Computed values

PBEsol with a finer k-mesh on r²SCAN+rVV10 geometries gives a short-circuited RuAl(110)/Hf0.5Zr0.5O2(001)/RuAl(110) capacitor with a ferroelectric Pca2_1 film (8 cation planes, ordered alloy, strained CsCl-type RuAl (film lattice), abrupt monodomain, P vs cubic fluorite, +1/2 F per outermost cation at the top interface, P toward the top interface) (remark: not checked against measurements; includes any change in the interface's reconstruction) an energy change from the stoichiometric interface (relative to F2 at 0 K, uncorrected) of -3.94 eV per F added.